DFT results

Crystal & Symmetry & Case & Method & Directionally averaged hole effective mass (harmonic mean) [m₀] \\
\hline
rhombohedral zinc metasilicate & R3c, No. 161 & - & PBEsol+U & 2.325 \\
monoclinic C$_4$H$_4$I$_2$HgN$_2$ & C2/c, No. 15 & fixed C$_4$H$_4$Br$_2$HgN$_2$ cell & GLLB-SC & 0.459 \\